Calculated properties

| compound | case | method | remark | activation barrier from the adsorbed reactant [eV] |
|---|---|---|---|---|
| reaction Si(CH3)3(N(C(CH3)(NCH3))(CH3))* → Me-amd* + Si(CH3)3* on Ru(0001) | Me-amd: N,N'-dimethylacetamidinate | RPBE//rev-vdW-DF2 | the reactant is unbound in this method, so this means little | 1.03 |
| the reaction cyclo[C(CH2CH3)(O)CHCHCHCH]* → (EtCp)* + O* on Mo(110) | - | optB88-vdW//rev-vdW-DF2 | the same calculation in rev-vdW-DF2 missed its lab check | 0.22 |